{"formula": "GaN", "case": "nickel atom occupying a gallium lattice site (Ni_{Ga}), μ_tot(q = 0) = 3 μB, μ_tot(q = -1) = 2 μB", "xc": "HISS + one-dimensional multiphonon theory with HSE06 coupling", "remark": "from an extrapolated curve; other routes probably dominate; such values missed their lab check badly, and real capture can be far faster", "direct multiphonon capture cross-section at 300 K (hole capture at charge -1) [cm²]": 2.2e-17}
{"formula": "4H-SiC", "sg": "P6₃mc, hexagonal", "case": "phosphorus–hydrogen defect pair (P_{Si}–Hᵢ), Si(h) site, total magnetization 1 μ_B (q = +1) and 0 μ_B (q = 0), metastable structure at q = +1", "xc": "HSE06 + one-dimensional multiphonon theory", "remark": "one charge is never the lowest (negative U); other routes probably dominate; such values missed their lab check badly, and real capture can be far faster", "direct multiphonon capture cross-section at 300 K (electron capture at charge +1) [cm²]": 1.8e-21, "direct multiphonon capture cross-section at 150 K (electron capture at charge +1) [cm²]": 1.5e-21, "direct multiphonon capture cross-section at 450 K (electron capture at charge +1) [cm²]": 4.5e-21, "direct multiphonon capture coefficient at 300 K (electron capture at charge +1) [cm³/s]": 3.5e-14, "activation energy of the capture cross-section near 300 K (electron capture at charge +1) [eV]": 0.04}
{"formula": "monoclinic InGaZnO₄", "sg": "P2/m, monoclinic", "case": "chromium atom occupying a gallium lattice site (Cr_{Ga}), ordered-cation model, N↑ − N↓ equivalent to 1 μB at q = +2 and 2 μB at q = +1", "xc": "HSE06 + one-dimensional multiphonon theory", "remark": "the carrier changes its orbital on the way; other routes probably dominate; such values missed their lab check badly, and real capture can be far faster", "direct multiphonon capture cross-section at 300 K (electron capture at charge +2) [cm²]": 8.2e-21, "direct multiphonon capture cross-section at 150 K (electron capture at charge +2) [cm²]": 1.1e-21, "direct multiphonon capture cross-section at 450 K (electron capture at charge +2) [cm²]": 6e-20, "direct multiphonon capture coefficient at 300 K (electron capture at charge +2) [cm³/s]": 1.9e-13, "activation energy of the capture cross-section near 300 K (electron capture at charge +2) [eV]": 0.11, "direct multiphonon capture cross-section at 300 K (hole capture at charge +1) [cm²]": 4.2e-22}
{"formula": "monoclinic HfO₂", "sg": "P2₁/c, monoclinic", "case": "rhodium atom occupying a hafnium lattice site (Rh_{Hf}), μ_tot(q = +1) = 2 μB, μ_tot(q = 0) = 1 μB", "xc": "r2SCAN + one-dimensional multiphonon theory with HSE06 coupling", "remark": "the spin is unsure; the host also self-traps holes; such values missed their lab check badly, and real capture can be far faster", "direct multiphonon capture cross-section at 300 K (hole capture at charge 0) [cm²]": 3.6e-16}
{"formula": "beta-Si3N4", "sg": "P63/m", "case": "interstitial N, net spin 1 μB at charge -2 and 0 μB at charge -3, in a metastable form at charge -2", "xc": "DD-r2SCAN + one-dimensional multiphonon theory with HSE06 coupling", "remark": "one charge is never the lowest (negative U); an unsure charge correction; from an extrapolated curve; other routes probably dominate; such values missed their lab check badly, and real capture can be far faster", "direct multiphonon capture cross-section at 300 K (hole capture at charge -3) [cm²]": 1.5e-19}
{"formula": "monoclinic Ga₂O₃", "case": "gallium monovacancy (V_{Ga}), at the Ga site with 4 O neighbors (average distance 1.84 Å), spin moment 2 μB in the -1 charge state and 1 μB in the -2 charge state, with the -2 charge state in a metastable structure", "xc": "DD-r2SCAN + one-dimensional multiphonon theory with HSE06 coupling", "remark": "one charge is never the lowest (negative U); from an extrapolated curve; such values missed their lab check badly, and real capture can be far faster", "direct multiphonon capture cross-section at 300 K (electron capture at charge -1) [cm²]": 6.3e-20}
{"formula": "α-quartz SiO₂", "sg": "P3₂21, trigonal", "case": "tin atom occupying a silicon lattice site (Sn_{Si}), μ_tot(q = 0) = 0 μB, μ_tot(q = -1) = 1 μB", "xc": "HSE06 + one-dimensional multiphonon theory", "remark": "the same atoms are lower as another defect; one vibration describes it poorly; near or past the s-wave limit, so it only shows fast capture; such values missed their lab check badly, and real capture can be far faster", "direct multiphonon capture cross-section at 300 K (electron capture at charge 0) [cm²]": 5.2e-13, "direct multiphonon capture cross-section at 150 K (electron capture at charge 0) [cm²]": 7.2e-13, "direct multiphonon capture cross-section at 450 K (electron capture at charge 0) [cm²]": 4e-13, "direct multiphonon capture coefficient at 300 K (electron capture at charge 0) [cm³/s]": 8.7e-06, "activation energy of the capture cross-section near 300 K (electron capture at charge 0) [eV]": -0.01}
{"formula": "α-Al2O3", "sg": "R-3c", "case": "Rh on Al's site, net spin 1 μB at charge +1 and 0 μB at charge 0", "xc": "DD-r2SCAN + one-dimensional multiphonon theory with HSE06 coupling", "remark": "depends on where the coupling is taken; such values missed their lab check badly, and real capture can be far faster", "direct multiphonon capture cross-section at 300 K (hole capture at charge 0) [cm²]": 1.5e-19}
{"formula": "bixbyite In₂O₃", "sg": "Ia3̄, cubic", "case": "indium monovacancy (V_{In}), 6-fold O-coordinated In site, mean distance 2.19 Å, total magnetic moment 1 μB for q = 0 and 0 μB for q = -1", "xc": "HISS + one-dimensional multiphonon theory with HSE06 coupling", "remark": "one charge is never the lowest (negative U); other routes probably dominate; such values missed their lab check badly, and real capture can be far faster", "direct multiphonon capture cross-section at 300 K (electron capture at charge 0) [cm²]": 6.1e-21}
{"formula": "diamond cubic Si", "sg": "Fd-3m", "case": "S on Si's site next to interstitial H, net spin 0 μB at charge +1 and 1 μB at charge 0", "xc": "DD-r2SCAN + one-dimensional multiphonon theory with HSE06 coupling", "remark": "depends on the cell's size; from an extrapolated curve; near or past the s-wave limit, so it only shows fast capture; such values missed their lab check badly, and real capture can be far faster", "direct multiphonon capture cross-section at 300 K (electron capture at charge +1) [cm²]": 1.2e-13}
{"formula": "baddeleyite (ZrO₂)", "case": "molybdenum atom occupying a zirconium lattice site (Mo_{Zr}), μ_tot(q = +2) = 0 μB, μ_tot(q = +1) = 1 μB", "xc": "r2SCAN + one-dimensional multiphonon theory with HSE06 coupling", "remark": "other routes probably dominate; such values missed their lab check badly, and real capture can be far faster", "direct multiphonon capture cross-section at 300 K (electron capture at charge +2) [cm²]": 6.3e-21}